Simulation summary

Q: What does vdW-DF-cx give for nickel on the cobalt site in CoSiV (space group #119) (doped with 12.5% nickel, biaxially strained by -1% in the ordered crystal's own (001) plane)?
A: The computed largest eigenvalue gap in the neighborhood of the Fermi level is 0.573 eV and the computed highest occupied to lowest unoccupied eigenvalue gap is 0.000 eV.

Q: What does B3LYP give for Mg₂N₂Sr (space group #164)?
A: The computed largest eigenvalue gap in the neighborhood of the Fermi level is 3.358 eV and the computed highest occupied to lowest unoccupied eigenvalue gap is 3.358 eV.